Compound & Symmetry & System & Theory & Remark & Result \\
\hline
alpha-Al$_2$O$_3$ & R$\bar{3}$c, No. 167 & Cl on the O site adjacent to Ga on the Al site, most stable configuration of each charge state & HSE06 & the supercell may bias an open shell's anisotropy; not checked against measurements & sensitivity of the defect formation energy to biaxial tensile strain in the (001) plane, charge state +2, electron chemical potential at the VBM -260 meV/%; dE_f/dε for uniaxial stress ∥ [100] (ε > 0 in tension, q = +2, E$_F$ = E$_{VBM}$, min. over orientations) -112 meV/%; strain coefficient of the formation energy (tension positive) for uniaxial loading along [100] with free lateral relaxation, most positive over orientations, charge +2, Fermi level at E$_V$ -73 meV/% \\
monoclinic HfO2 & P21/c & Ca on Hf's site next to N on O's site, in its lowest form at each charge & HSE06 & the supercell may bias an open shell's anisotropy; not checked against measurements & dE_f/dε for biaxial strain in the (001) plane, tension positive, q = 0 -169 meV/%; formation energy change per unit tensile strain under [100] uniaxial stress, defect charge 0 -52 meV/% \\
fluorite CaF$_2$ & - & O on the F site adjacent to Y on the Ca site, most stable configuration of each charge state & r2SCAN & the supercell may bias an open shell's anisotropy; not checked against measurements & lowest (most negative or least positive) strain derivative of the formation energy among defect orientations, (001) biaxial tension, charge state +1, Fermi level at the valence band maximum -61 meV/%; maximum dE_f/dε over defect orientations for biaxial tensile strain in the (001) plane, q = +1, E$_F$ at the VBM 1 meV/%; dE_f/dε for uniaxial stress ∥ [110] (ε > 0 in tension, q = +1, E$_F$ = E$_{VBM}$, min. over orientations) -20 meV/%; strain coefficient of the formation energy (tension positive) for uniaxial loading along [110] with free lateral relaxation, most positive over orientations, charge +1, Fermi level at E$_V$ 0 meV/% \\
monoclinic Ga$_2$O$_3$ & - & Be on the Ga site adjacent to Ti on the Ga site, most stable configuration of each charge state & HSE06 & the supercell may bias an open shell's anisotropy; not checked against measurements & sensitivity of the defect formation energy to biaxial tensile strain in the (001) plane, charge state -1, electron chemical potential at the VBM 49 meV/%; formation energy strain slope, uniaxial tension ∥ [100], q = -1, E$_F$ − E$_{VBM}$ = 0 7 meV/% \\
c-In$_2$O$_3$ & - & Zn on the In site adjacent to Zr on the In site, most stable configuration of each charge state & DD-r2SCAN & the pair may not be bound; the supercell may bias an open shell's anisotropy; not checked against measurements & lowest (most negative or least positive) strain derivative of the formation energy among defect orientations, (001) biaxial tension, charge state +2, Fermi level at the valence band maximum -24 meV/%; maximum dE_f/dε over defect orientations for biaxial tensile strain in the (001) plane, q = +2, E$_F$ at the VBM 57 meV/%; dE_f/dε for uniaxial stress ∥ [110] (ε > 0 in tension, q = +2, E$_F$ = E$_{VBM}$, min. over orientations) -10 meV/%; strain coefficient of the formation energy (tension positive) for uniaxial loading along [110] with free lateral relaxation, most positive over orientations, charge +2, Fermi level at E$_V$ 31 meV/% \\
α-quartz SiO2 & P3221 & Al on Si's site next to interstitial H, in its lowest form at each charge & DD-r2SCAN & the supercell may bias an open shell's anisotropy; not checked against measurements & sensitivity of the defect formation energy to biaxial tensile strain in the (001) plane, charge state +1, electron chemical potential at the VBM -44 meV/%; dE_f/dε for uniaxial stress ∥ [100] (ε > 0 in tension, q = +1, E$_F$ = E$_{VBM}$, min. over orientations) -38 meV/%; strain coefficient of the formation energy (tension positive) for uniaxial loading along [100] with free lateral relaxation, most positive over orientations, charge +1, Fermi level at E$_V$ 3 meV/% \\
baddeleyite (ZrO$_2$) & - & Ti on the Zr site adjacent to an O vacancy defect, most stable configuration of each charge state & DD-r2SCAN & the supercell may bias an open shell's anisotropy; not checked against measurements & dE_f/dε for biaxial strain in the (001) plane, tension positive, q = 0 50 meV/%; formation energy change per unit tensile strain under [100] uniaxial stress, defect charge 0 7 meV/% \\
rhombohedral AlLaO$_3$ & - & F on the O site adjacent to a La vacancy defect, most stable configuration of each charge state & HSEsol & rough, as the host's stress is far from linear; the supercell may bias an open shell's anisotropy; not checked against measurements & dE_f/dε for biaxial strain in the (001) plane, tension positive, q = 0 0 meV/%; strain derivative of the defect formation energy for uniaxial stress along [100] (tensile strain positive), charge state 0, minimum over defect orientations -7 meV/%; maximum ∂E$_{form}$/∂ε over orientations, uniaxial tension along [100] with lateral relaxation, charge state 0 14 meV/% \\
HfZrO4 & Pc & C on O's site next to W on Hf's site, an ordered alloy, in its lowest form at each charge & r2SCAN & the supercell may bias an open shell's anisotropy; not checked against measurements & sensitivity of the defect formation energy to biaxial tensile strain in the (001) plane, charge state -1, electron chemical potential at the VBM -75 meV/%; formation energy strain slope, uniaxial tension ∥ [100], q = -1, E$_F$ − E$_{VBM}$ = 0 -9 meV/% \\
HfSiO4 & I41/amd & F on O's site next to Si on Hf's site, in its lowest form at each charge & HSE06 & the supercell may bias an open shell's anisotropy; not checked against measurements & dE_f/dε for biaxial strain in the (001) plane, tension positive, q = 0 -18 meV/%; strain derivative of the defect formation energy for uniaxial stress along [100] (tensile strain positive), charge state 0, minimum over defect orientations -44 meV/%; maximum ∂E$_{form}$/∂ε over orientations, uniaxial tension along [100] with lateral relaxation, charge state 0 27 meV/% \\
Si$_2$N$_2$O & Cmc2$_1$, No. 36 & F on the O site adjacent to P on the Si site, most stable configuration of each charge state & r2SCAN & the supercell may bias an open shell's anisotropy; not checked against measurements & sensitivity of the defect formation energy to biaxial tensile strain in the (001) plane, charge state +1, electron chemical potential at the VBM -74 meV/%; formation energy strain slope, uniaxial tension ∥ [100], q = +1, E$_F$ − E$_{VBM}$ = 0 -10 meV/% \\
alpha-quartz GeO$_2$ & - & Al on the Ge site adjacent to N on the O site, most stable configuration of each charge state & r2SCAN & the supercell may bias an open shell's anisotropy; depends on the cell's size; not checked against measurements & sensitivity of the defect formation energy to biaxial tensile strain in the (001) plane, charge state +1, electron chemical potential at the VBM -43 meV/%; dE_f/dε for uniaxial stress ∥ [100] (ε > 0 in tension, q = +1, E$_F$ = E$_{VBM}$, min. over orientations) -38 meV/%; strain coefficient of the formation energy (tension positive) for uniaxial loading along [100] with free lateral relaxation, most positive over orientations, charge +1, Fermi level at E$_V$ 30 meV/% \\
A-type La$_2$O$_3$ & - & Y on the La site adjacent to Y on the La site, most stable configuration of each charge state & DD-r2SCAN & the supercell may bias an open shell's anisotropy; not checked against measurements & sensitivity of the defect formation energy to biaxial tensile strain in the (001) plane, charge state +1, electron chemical potential at the VBM 109 meV/%; dE_f/dε for uniaxial stress ∥ [100] (ε > 0 in tension, q = +1, E$_F$ = E$_{VBM}$, min. over orientations) 10 meV/%; strain coefficient of the formation energy (tension positive) for uniaxial loading along [100] with free lateral relaxation, most positive over orientations, charge +1, Fermi level at E$_V$ 27 meV/% \\